First-principles data

r2SCAN run on La3NiRh2In2Sn in Amm2, No. 38 finished: Re(ε) at 633 nm = -0.44, imaginary relative permittivity (2nk) at 633 nm = 21
r2SCAN+rVV10 run on Ba2CaSn2Sb4 in C2/m, No. 12 finished: Re(ε) at 633 nm = 11, imaginary relative permittivity (2nk) at 633 nm = 12
r2SCAN run on Y2RuGaC in P4/mmm, No. 123 finished: Re(ε) at 633 nm = 0.47, imaginary relative permittivity (2nk) at 633 nm = 22
r2SCAN+rVV10 run on RbBi2 in Fd-3m finished: Re(ε) at 633 nm = -14, imaginary relative permittivity (2nk) at 633 nm = 2.8
r2SCAN run on Ti2IrPdCu2In2 in P-4m2, No. 115 finished: Re(ε) at 633 nm = 1.7, imaginary relative permittivity (2nk) at 633 nm = 20
r2SCAN run on Zr5AlSn3 in P63/mcm, No. 193 finished: Re(ε) at 633 nm = 6.4, imaginary relative permittivity (2nk) at 633 nm = 20
r2SCAN run on SrCu4As3 in P4/mmm finished: Re(ε) at 633 nm = 7.2, imaginary relative permittivity (2nk) at 633 nm = 11
r2SCAN run on Mg6RhAg2 in P-3m1, No. 164 finished: Re(ε) at 633 nm = -15, imaginary relative permittivity (2nk) at 633 nm = 22